Calculated properties

r²SCAN gives orthorhombic Ga2PdY in Cmcm a percent change of axes for 1 percent of volume (a) of 0.23, a percent change of axes for 1 percent of volume (b) of 0.37 and a percent change of axes for 1 percent of volume (c) of 0.41.

r²SCAN predicts that orthorhombic O4SnTi in Cmmm has a percent change of axes for 1 percent of volume (a) of 0.38, a percent change of axes for 1 percent of volume (b) of 0.42 and a percent change of axes for 1 percent of volume (c) of 0.20.

r²SCAN gives monoclinic Al2GaN3 in Cm a percent change of axes for 1 percent of volume (a) of 0.35, a percent change of axes for 1 percent of volume (b) of 0.33 and a percent change of axes for 1 percent of volume (c) of 0.33.

r2SCAN+rVV10 predicts that BiSbTe3 in R3m has a percent change of axes for 1 percent of volume (a) of 0.16 and a percent change of axes for 1 percent of volume (c) of 0.67.

r²SCAN predicts that YAl7N8 in Cm has a percent change of axes for 1 percent of volume (a) of 0.36, a percent change of axes for 1 percent of volume (b) of 0.34 and a percent change of axes for 1 percent of volume (c) of 0.35.

r²SCAN predicts that tetragonal AlSi2Yb2 in P4/mbm has a percent change of axes for 1 percent of volume (a) of 0.34 and a percent change of axes for 1 percent of volume (c) of 0.31.

r²SCAN gives tetragonal Al8Cr4La in I4/mmm a percent change of axes for 1 percent of volume (a) of 0.31 and a percent change of axes for 1 percent of volume (c) of 0.38.

r²SCAN gives rhombohedral Al3Dy in R-3m a percent change of axes for 1 percent of volume (a) of 0.39 and a percent change of axes for 1 percent of volume (c) of 0.21.